When Ti-site Rh in amorphous TiSi (site-averaged) is calculated with PBEsol on r2SCAN geometries (remark: not checked against measurements; a learned potential made the glass; some hops differ from the host atom's; some hops don't start from their lowest state; sites were chosen for an easy hop of the host's atom), the defect-pair binding energy with a neighbouring V_Ti (positive: attractive, negative: repulsive) is -0.08 eV and the vacancy-hop activation energy relative to Ti self-diffusion (migration barrier difference minus binding energy) is -0.04 eV. We ran HSE06 (partly with r2SCAN force constants) + T-matrix and Boltzmann transport on zinc replacing silicon (ZnSi) in zinc-blende SiC (q = -2, no scattering by free electrons or holes) (remark: the same calculation in r2SCAN missed its lab check on dopants that give free carriers; the defect's scattering is probably a little low; may not be converged in the phonon mesh) and found that its threshold defect concentration (10% decrease in lattice thermal conductivity κ<sub>lat</sub>, 300 K) is 2.9e+18 per cm³ and its threshold defect concentration (50% decrease in lattice thermal conductivity κ<sub>lat</sub>, 300 K) is 7.7e+19 per cm³. We ran r2SCAN+rVV10 on r2SCAN geometries on amorphous Si<sub>4</sub>O<sub>5</sub>N<sub>2</sub> with one added Zn atom (q = +1, E<sub>F</sub> = E<sub>g</sub>/2 above the VBM, average of the lowest-energy sites of all cells) (remark: not checked against measurements; a learned potential made the glass; charge or spin leaves the guest in some cells) and found that its solution energy referenced to bulk Zn is 1.12 eV and its E<sub>sol</sub> vs. isolated Zn atom is -0.57 eV. We ran r2SCAN+rVV10 on tetragonal (P42/nmc) ZrO2 with La on 12.5% of the cation sites and compensating vacancies on 3.12% of the O sites (clamped to the polar phase's (001) plane at +2% biaxial strain, in its own lowest orientation, one quasi-random Zr28La4O62 cell) (remark: the tetragonal cell is distorted, and is tetragonal only on average) and found that its theoretical density is 5.914 g cm⁻³ and its effective frequency of the polar phonons is 252 cm^-1. We ran optB88-vdW//rev-vdW-DF2 on C2H4 adsorbed on Ru(10-15) (remark: the same calculation in rev-vdW-DF2 missed its lab check) and found that its E<sub>ad</sub> (negative = bound) is -1.71 eV and its formation energy ΔE<sub>f</sub> with respect to gaseous CH<sub>4</sub> and H<sub>2</sub> is 0.61 eV. We ran transition-state theory on r2SCAN+rVV10 on the reaction MoF6 → MoF5* + F* at a full inhibitor layer of bis(dimethylamino)dimethylsilane (bound by SiMe2(NMe2)2 + H* → SiC4H12N* + C2H7N; 2.1 per nm²), less one molecule per cell, on amorphous SiO<sub>2</sub> with 4.1 OH per 100 Å² of surface (supercell area 1.45 nm², p<sub>gas</sub> = 10 Pa) (remark: not checked against measurements; a product has no bond to the surface, and might desorb; its electronic state is in doubt; one patch of a glass that a learned potential made; the product can fall back, so it assumes a further step that takes 1 s; the reference layer relaxed to a lower form; the slab has a lower form; with estimated vibrations) and found that its log10 of the net rate per site in s⁻¹ at 250 °C, ignoring competing reactions is -11.3, its log10 of the net rate per site in s⁻¹ at 400 °C, ignoring competing reactions is -8.7 and its log10 of the net rate per site in s⁻¹ at 550 °C, ignoring competing reactions is -8.1. When H on O's site in wurtzite BeO (space group P63mc) (charge +1, no free-carrier scattering, 1e20 defects/cm³, averaged over directions) is calculated with r2SCAN + T-matrix and Boltzmann transport (remark: this method missed its lab check on dopants that give free carriers; the defect's scattering is probably a little low), the relative lowering of the 300 K lattice thermal conductivity is 46 % and the added lattice thermal resistivity Δ(1/κ<sub>L</sub>) at 300 K is 2.4 m K/kW. We ran LAK on r2SCAN geometries on an O atom (bonded to 1 In and 2 Ga at 1.86 to 2.25 Å) in a-InGaO (In:Ga = 1:5) (undefected host, quenched structure no. 1) (remark: such values missed their lab check; a learned potential made the glass) and found that its electric quadrupole coupling constant C_Q of the O-17 nucleus is 3.81 MHz.